Simulation summary

According to HSE06, Sr4N2F5 (#71) has a max. abs. magnetic moment per N atom (within atomic spheres) of 0.21 μ_B. According to r2SCAN, Mn3Ir (#194) has a V_zz(Ir) of 7.25 ×10²¹ V/m² and a η_Q(Ir) of 0.80. According to HSE06 with spin–orbit coupling, p-type transport in Ru4Al3B2 (#123) has a Seebeck coefficient α for a doping density of 1e+18/cm³ at 600 K of 1 μV K⁻¹, a Seebeck coefficient α for a doping density of 1e+19/cm³ at 600 K of 1 μV K⁻¹, a Seebeck coefficient α for a doping density of 1e+20/cm³ at 600 K of 1 μV K⁻¹ and a Seebeck coefficient α for a doping density of 1e+21/cm³ at 600 K of 2 μV K⁻¹. At the r2SCAN level, the 189Os Mössbauer spectrum of OsGa2 (Fddd) shows an electric quadrupole interaction parameter eQV_zz for osmium of -7.44 mm/s, a V_zz(Os) of -10.5 ×10²¹ V/m² and a η_Q(Os) of 0.01. At the r2SCAN level, Cs2AcPu3O12 (#2) shows an atomic volume of 18 A^3/atom. At the r2SCAN level, Ti6CrRu5 (#71) shows a D_sw of 936 meV Å² and an exchange stiffness A of 2.8 pJ/m. According to r2SCAN, BaPtIO6 (#149) has a conduction-band density-of-states effective mass of 7.2 m_0, an effective density of states for electrons at room temperature of 4.8e+20 cm^-3, an E(next same-spin CB) − E(lowest CB) of 0.60 eV, a hole eff. mass of 22 m_0, an effective hole mass for density of states calculations of 27 m_0 and a 300 K effective density of valence-band states N_V of 3.6e+21 cm^-3. According to r2SCAN with HSE06 band edges, Cl incorporated on the O sublattice (Cl(O)) in BaTe2O6 (#63) (4c site (0, 0.73, 0.25), most favorable growth conditions for this defect) has a defect formation energy of the +1 charge state for E_F at the valence band edge of -0.84 eV.